Calculated properties

- an isolated pair of neutral Tc and Re atoms, lowest electronic state found, classical scattering by the repulsive part of the potential, by centre-of-mass energy: scalar-relativistic ωB97M-V (remark: not checked against measurements) momentum-transfer cross section at 100 eV 4.70 Å², momentum-transfer cross section at 300 eV 3.22 Å², momentum-transfer cross section at 1000 eV 1.94 Å², momentum-transfer cross section at 3000 eV 1.09 Å²